Simulation summary

Formula; Space group; Functional; Result
LaTlSe₃; #11; r2SCAN+rVV10; "density 6.60 g/cm3; atomisation energy per atom 4.26 eV/atom"
TlLi₃Se; #139; DFT-PBE; "density 5.01 g/cm3; energy relative to the most stable decomposition products 82 meV atom⁻¹; atomisation energy per atom 2.66 eV/atom; density of states at the Fermi level 0.10 per eV per atom"